First-principles data

## TiTa3C4 in Pm-3m, dilute Ca solute
DFT (r2SCAN) results
solution energy of Ca: 0.71 eV
dissolution energy of calcium at saturation: 1.17 eV
volume change per Ca solute atom: 6.2 Å3

## orthorhombic Li₂Mg₆Al(001) surface in Fmmm
DFT (r2SCAN) results
work function: 3.86 eV

## monoclinic Sm₂HgO₄ in C2/m
HSE06 with spin-orbit coupling where it matters, over all directions results
remark: without spin-orbit coupling
electron effective mass: 1.21 m_0

## Li3Sc(BO3)2 in P21/c
DFT (r2SCAN) results
bulk modulus K: 99 GPa

## monoclinic HfTe₃ (hafnium tritelluride) in P2₁/m, compare: mixture
LDA against the same mixture relaxed again results
LDA energy relative to the mixture of competing phases: -20 meV atom⁻¹

## trigonal CsRb₂Sb₂Cl₉ in P3̄m1
r²SCAN+rVV10 results
bulk modulus K: 17 GPa

## monoclinic Hf₂ZrN₄ in C2/m
DFT (r2SCAN) results
magnetic moment per atom: 0.00 μB/atom

## tetragonal NaLa₃GeMo₃O₁₆ in P4̄
DFT (r2SCAN) results
electron self-trapping energy: 0.88 eV
self-trapped electron level depth: 1.84 eV